PBEsol run on amorphous SiO2 surface carrying 4.1 × 10¹⁴ OH/cm², band of the symmetric C-H stretch of CH3 bonded to O (the higher in wavenumber of 2 such; one mode per cell) at the reacting site after the step O-H* + O-Hf(OMe)3* → (O)2Hf(OMe)2* + MeOH (earlier: Hf(OMe)4 monomer binds at O-H and loses OMe as MeOH), 1.5 nm² supercell (remark: not checked against measurements; one small patch, and a learned potential made the glass; the product may have lower forms; rough, from few k-points) finished: absolute IR intensity A per cell (E ∥ surface, both directions summed) = 33 km/mol